DFT results

| Compound | Space group | Case | Method | Result | experiment |
|---|---|---|---|---|---|
| AgHgVO$_{4}$ | #43 | - | r²SCAN | elastic shear modulus 14 GPa; Young's modulus 40 GPa | - |
| Ag$_{2}$Ni$_{2}$AsO$_{6}$ | #12 | - | r²SCAN | formation energy -0.96 eV atom⁻¹ | - |
| LaSnGe | Cmcm | - | r²SCAN | density 6.64 g/cc; energy relative to competing phases 20 meV atom⁻¹; energy of cohesion 4.43 eV atom⁻¹; DOS at E$_{F}$ 0.46 per eV per atom | - |
| Sc$_{3}$ZrC$_{2}$SbHF | #186 | - | r²SCAN | total magnetic moment per atom 0.00 μB per atom | - |
| MnP-type ZrTe | #62 | - | r²SCAN | elastic shear modulus 50 GPa; Young's modulus 126 GPa | - |
| pseudowollastonite-type SrSiO$_{3}$ | - | - | r²SCAN+rVV10 | total magnetic moment per atom 0.00 μB per atom | - |
| MgAlTaWN$_{4}$ | #31 | - | r²SCAN | total magnetic moment per atom 0.00 μB per atom | - |
| Cs6BaBi4Zr4O18 | P2/m | - | r²SCAN | bulk modulus K 44 GPa | - |
| Dy$_{2}$O$_{3}$ | #166 | - | GGA-PBEsol | density 9.35 g/cc; energy relative to competing phases 70 meV atom⁻¹ | Dy2O3 (Ia-3): density = 8.16 g/cm³ |
| RbC$_{8}$Te | #12 | - | r²SCAN+rVV10 | elastic shear modulus 48 GPa; Young's modulus 117 GPa | - |
| monoclinic MnSb2S4 | C2/m | (10-2) surface | r²SCAN+rVV10 | γ$_{surf}$ 0.36 J m⁻² | - |
| Ca2MnPtSi2O10 | P2/c | - | r²SCAN | total magnetic moment per atom 0.00 μB per atom | - |
| Ba$_{4}$WO$_{7}$ | #4 | (001)-oriented surface | r²SCAN | ΔE$_{ads}$ of undissociated H$_{2}$ at the r²SCAN level -0.17 eV | - |
| Ag$_{3}$Po$_{2}$ | #113 | - | r²SCAN | total magnetic moment per atom 0.00 μB per atom | - |
| Pd$_{6}$Si | #63 | - | r²SCAN | density 10.71 g/cc; energy relative to competing phases 44 meV atom⁻¹; energy of cohesion 4.49 eV atom⁻¹; DOS at E$_{F}$ 0.45 per eV per atom | - |
| CsTiCl$_{3}$ | #221 | - | r²SCAN+U | density 3.47 g/cc; energy relative to competing phases 25 meV atom⁻¹ | - |
| MgTaF$_{7}$ | #74 | - | HSE | computed energy gap 7.23 eV | - |
| Cs$_{6}$Ta$_{5}$NbBrF$_{35}$ | #1 | - | r²SCAN+rVV10 | volume 17.9 Å³ per atom | - |
| BaSr$_{3}$Ti$_{4}$O$_{12}$ | #229 | (100)-oriented surface | r²SCAN+rVV10 | γ$_{surf}$ 1.55 J m⁻² | - |
| K$_{2}$ZnS$_{2}$ | #72 | - | r²SCAN | STH binding energy 0.28 eV; ε$_{STH}$ − ε$_{VBM}$ 1.05 eV | - |
| Pt$_{4}$In | #123 | - | r²SCAN | bulk modulus K 228 GPa | - |
| KNa$_{2}$Cu$_{2}$AgP$_{2}$ | #12 | - | r²SCANh | computed energy gap 1.19 eV | - |
| RbKNa$_{2}$Bi$_{2}$Si$_{2}$O$_{7}$(CO$_{3}$)$_{2}$ | #2 | - | HSE | computed energy gap 5.03 eV | - |
| ScHf$_{8}$N$_{11}$ | #8 | - | r²SCAN | volume 11.9 Å³ per atom | - |